First-principles data

[PBE] orthorhombic Er2Fe2CoCu (Amm2): V/N = 15.7 Å³/atom
[SevenNet-l3i5 (machine-learned potential)] Pb4FeTaO8 (Cmmm): V/N = 14.9 Å³/atom
[MACE-MPA-0 (machine-learned potential)] rhombohedral KNbS3 (R3m): V/N = 24.3 Å³/atom
[MACE-MPA-0 (machine-learned potential)] stannite Cu2MnSnS4, (001) biaxial strain, ε = -0.75%: V/N = 20.5 Å³/atom
[PBE] monoclinic MgZn2O3 (Cm): V/N = 12.3 Å³/atom
[PBE+D3(BJ)] orthorhombic GaB7N4P4 (Pmm2), pressurized to 3 GPa: V/N = 11.5 Å³/atom
[PBE] trigonal ordered Si1.5Sn0.5C (P3m1), (0001) biaxial strain, ε = -2.4%: V/N = 15.4 Å³/atom
[MACE-MPA-0 (machine-learned potential)] tetragonal ordered Zr0.5Ti0.5S2 (P-4m2): V/N = 19.2 Å³/atom
[AM05] orthorhombic Ag3Cu3Al2 (Pmm2): V/N = 14.3 Å³/atom
[r2SCAN] rhombohedral ordered Sn0.25Ge0.625Si0.125 (R3m): V/N = 25.4 Å³/atom
[PBE] rhombohedral ordered Sc0.5In0.5N (R-3m), +2.4% [1-100] uniaxial strain: V/N = 12.4 Å³/atom
[GFN1-xTB (tight binding)] monoclinic AlB4N3P2 (Cm): V/N = 12.8 Å³/atom